DFT results

Q: What does harmonic transition-state theory on optB88-vdW//rev-vdW-DF2 give for the reaction Cu(hfac)(vtms)* → Cu(CF3C(O)CC(CF3)O)(vtms)* + H* on Al-terminated θ-CuAl2(001) precovered with 5.5 C2H5 per nm² (1.83 nm² cell, hfac: hexafluoroacetylacetonate, vtms: vinyltrimethylsilane, SiC5H12) (remark: the same calculation in rev-vdW-DF2 missed its lab check on clean surfaces' barriers; the surface itself rearranges; the layer rearranges into a higher form than its reference, and a lower one may exist; any barrier to entering the layer is left out; may be too fast, as any rise to the separated fragments isn't counted)?
A: The log₁₀ of the reaction probability per gas-surface collision at 300 °C, without blocking by the layer is -24.4.

Task: estimate the harmonic transition-state theory on optB88-vdW//rev-vdW-DF2 result for the reaction HCOOH* → COOH* + H* on Mo(110) precovered with 2.3 (EtCp) per nm² (1.75 nm² cell) (remark: the same calculation in rev-vdW-DF2 missed its lab check on clean surfaces' barriers; the barrier may be far too high, as the path may not begin at the reactant's lowest pose; any barrier to entering the layer is left out).
Answer: log₁₀ of the reaction probability per gas-surface collision at 300 °C, without blocking by the layer 0.0

Task: estimate the harmonic transition-state theory on RPBE//rev-vdW-DF2 result for the splitting of surface-bound HCOOH into surface-bound COOH and H on the iridium (111) surface already carrying 1.9 ethylcyclopentadienyl ligands per square nanometer (in-plane cell area 1.61 nm²) (remark: any barrier to entering the layer is left out).
Answer: log₁₀ of the reaction probability per gas-surface collision at 300 °C, without blocking by the layer -12.8

Task: estimate the harmonic transition-state theory on rev-vdW-DF2 result for CH<sub>3</sub>CH<sub>2</sub>I* dissociation to CH<sub>2</sub>CH<sub>2</sub>I* + H* on CH<sub>2</sub>CHCHCH<sub>2</sub>/Ru(0001) with 2.0 CH<sub>2</sub>CHCHCH<sub>2</sub> species/nm² (in-plane cell area 1.02 nm²) (remark: this method missed its lab check on clean surfaces' barriers; any barrier to entering the layer is left out; the saddle is mainly another motion than the bond's breaking; further bonds break past the saddle).
Answer: log₁₀ of the reaction probability per gas-surface collision at 300 °C, without blocking by the layer 0.0

Task: estimate the harmonic transition-state theory on r²SCAN+rVV10//rev-vdW-DF2 result for Al(CH<sub>3</sub>)<sub>2</sub>Cl* → Al(CH<sub>3</sub>)Cl* + CH<sub>3</sub>* on Al-terminated Al<sub>3</sub>Ta(110) with 8.6 CH<sub>3</sub>O nm⁻² preadsorbed (in-plane cell area 1.4 nm²) (remark: the same calculation in rev-vdW-DF2 missed its lab check on clean surfaces' barriers; the layer has a lower arrangement that the search missed; the surface itself rearranges; the layer rearranges into a higher form than its reference, and a lower one may exist; may be too fast, as any rise to the separated fragments isn't counted).
Answer: log₁₀ of the reaction probability per gas-surface collision at 300 °C, without blocking by the layer -18.1

Q: What does harmonic transition-state theory on r²SCAN+rVV10//rev-vdW-DF2 give for the reaction Co(acac)3* → Co(acac)2* + acac* on Co/Si-terminated CoSi(100) precovered with 2.6 CH3 per nm² (1.56 nm² cell, acac: acetylacetonate) (remark: the same calculation in rev-vdW-DF2 missed its lab check on clean surfaces' barriers; the surface itself rearranges; any barrier to entering the layer is left out; DFT didn't follow the whole path; an earlier saddle may be higher; the slab's lower magnetic state isn't used; may be too fast, as any rise to the separated fragments isn't counted)?
A: The log₁₀ of the reaction probability per gas-surface collision at 300 °C, without blocking by the layer is -3.3.

Q: What does harmonic transition-state theory on r²SCAN+rVV10//rev-vdW-DF2 give for the reaction SiH<sub>3</sub>N(CH<sub>3</sub>)<sub>2</sub>* → N(CH<sub>3</sub>)<sub>2</sub>* + SiH<sub>3</sub>* on Ni/Si-terminated NiSi(111) precovered with 2.6 PF<sub>3</sub> per nm² (in-plane cell area 1.16 nm²) (remark: the same calculation in rev-vdW-DF2 missed its lab check on clean surfaces' barriers; the saddle has no imaginary mode on a rigid slab; the layer rearranges into a higher form than its reference, and a lower one may exist; may be too fast, as any rise to the separated fragments isn't counted)?
A: The log₁₀ of the reaction probability per gas-surface collision at 300 °C, without blocking by the layer is 0.0.

Q: What does harmonic transition-state theory on RPBE//rev-vdW-DF2 give for the reaction Ti(CH3)Cl3* → TiCl3* + CH3* on Al-terminated Al3Ti(110) precovered with 3.6 CH3CH(CH2)CH3 per nm² (1.4 nm² cell) (remark: the barrier may be too high, as the path starts above the reactants' lowest state; the layer rearranges into a higher form than its reference, and a lower one may exist; a lower path may have been missed; DFT didn't follow the whole path; may be too fast, as any rise to the separated fragments isn't counted)?
A: The log₁₀ of the reaction probability per gas-surface collision at 300 °C, without blocking by the layer is -30.0.

Task: estimate the harmonic transition-state theory on r²SCAN+rVV10//rev-vdW-DF2 result for the reaction Rh(Me-amd)(CO)2* → Rh(CH3NC(CH3)NCH2)(CO)2* + H* on Rh(111) precovered with 11.4 Al per nm² (1.57 nm² cell, Me-amd: N,N'-dimethylacetamidinate) (remark: the same calculation in rev-vdW-DF2 missed its lab check on clean surfaces' barriers; the layer has a lower arrangement that the search missed; the surface itself rearranges; the search may have missed a lower arrangement of the layer; the slab's lower magnetic state isn't used; may be too fast, as any rise to the separated fragments isn't counted).
Answer: log10 γ at 300 °C, γ = reaction probability per gas-surface collision 0.0

Q: What does harmonic transition-state theory on RPBE//rev-vdW-DF2 give for the splitting of surface-bound SiH<sub>2</sub>I<sub>2</sub> into adsorbed SiH<sub>2</sub>I and one iodine adatom on the silicon-terminated (111) face of NiSi<sub>2</sub> precovered with 7.8 chlorine atoms per square nanometer (in-plane cell area 1.15 nm²) (remark: the barrier may be too high, as the path starts above the reactants' lowest state; the surface itself rearranges; the layer rearranges into a higher form than its reference, and a lower one may exist)?
A: The log₁₀ of the reaction probability per gas-surface collision at 300 °C, without blocking by the layer is -44.0.

Task: estimate the harmonic transition-state theory on rev-vdW-DF2 result for the reaction Ru(CO)4* → Ru(CO)3* + CO* on Ru/Si-terminated CsCl-type RuSi(110) precovered with 10.3 H per nm² (in-plane cell area 0.97 nm²) (remark: this method missed its lab check on clean surfaces' barriers; the layer rearranges into a higher form than its reference, and a lower one may exist; only an estimate, as no saddle converged; may be too fast, as any rise to the separated fragments isn't counted).
Answer: log₁₀ of the reaction probability per gas-surface collision at 300 °C, without blocking by the layer 0.0

Task: estimate the harmonic transition-state theory on rev-vdW-DF2 result for RuCl2(CO)3(ads) → RuCl(CO)3(ads) + Cl(ads) on RuAl(100) (Al termination, H precoverage 13.0 nm⁻²) (1.07 nm² cell) (remark: this method missed its lab check on clean surfaces' barriers; the layer rearranges into a higher form than its reference, and a lower one may exist; any barrier to entering the layer is left out; may be too fast, as any rise to the separated fragments isn't counted).
Answer: log₁₀ of the reaction probability per gas-surface collision at 300 °C, without blocking by the layer 0.0